Simulation summary

| Compound | Symmetry | Case | Functional | Remark | Surface energy [J/m2] |
|---|---|---|---|---|---|
| half-Heusler NbFeSb(111) surface | - | spin polarisation off | r2SCAN+rVV10 | may be polar | 2.3 |
| PaC(010) surface | Pmmm | - | r2SCAN+rVV10 | - | 1.3 |
| La3Sn | I4/mmm | (103) surface | DFT-PBE | perhaps lowered by a distortion | 0.8 |
| BaGa2H2 | P-3m1 | (11-22) surface | r2SCAN+rVV10 | - | 1.0 |
| LaNi(110) surface | Pm-3m | spin polarisation off | DFT-r2SCAN | - | 0.7 |
| Y2CuO2Cl3(001) surface | P21/m | - | r2SCAN+rVV10 | - | 0.1 |
| CsLaSe2(10-11) surface | R-3m | - | r2SCAN+rVV10 | - | 0.6 |
| AcInGe(10-11) surface | P3m1 | - | DFT-r2SCAN | - | 0.7 |
| YWN3(11-26) surface | R3c | - | DFT-r2SCAN | - | 1.7 |
| Ba2Zn | I4/mmm | (001) surface | r2SCAN+rVV10 | - | 0.3 |
| B2 RuAl | Pm-3m | (210) surface | DFT-r2SCAN | - | 2.7 |
| TlPb2O2Cl3(100) surface | C2/m | - | optB86b-vdW | - | 0.4 |